When monoclinic ZnBiRbO$_3$ in #11 is calculated with r²SCAN, the distance to the next valence band is 0.28 eV. When monoclinic Fe$_3$Sm$_4$B$_6$ in #12 is calculated with r²SCAN, the states at the Fermi level per eV per atom of its element (Sm 5d) is 0.30, the states at the Fermi level per eV per atom of its element (Fe 3d) is 0.51 and the states at the Fermi level per eV per atom of its element (B 2p) is 0.073. When α-Be$_3$N$_2$ is calculated with r2SCAN shifted to the HSE06 gap, the onset of direct absorption at 10 per μm is 7.48 eV, the direct absorption at 589 nm is 0.00 per μm and the efficiency of an ideal solar cell 0.5 μm thick by direct absorption is 0.0 %. We ran r2SCAN shifted to the HSE06 gap on orthorhombic FeEuOSe in #36 and found that its refractive index at 589 nm (along a) is 3.98, its refractive index at 589 nm (along b) is 3.49 and its refractive index at 589 nm (along c) is 3.46. We ran r²SCAN on rhombohedral Co$_7$Mn$_2$Nb$_3$ in #166 and found that its net magnetic moment is 1.24 μB per atom. We ran r²SCAN on Y6SbAs3P2 in C2/m and found that its volume is 25.0 Å³ per atom. We ran r²SCAN on triclinic InZn$_3$CuS$_5$ in #1 and found that its mean Bader charge (Cu) is 0.53 e, its mean Bader charge (Zn) is 0.96 e, its mean Bader charge (In) is 1.34 e and its mean Bader charge (S) is -0.95 e. When monoclinic Au$_2$IrCa$_8$ in #8 is calculated with r²SCAN, the electrons per atom (filled shells, Ir 5d) is 8.9, the band centre from the Fermi level (filled shells, Ir 5d) is -2.12 eV, the electrons per atom (filled shells, Au 5d) is 9.8 and the band centre from the Fermi level (filled shells, Au 5d) is -4.82 eV.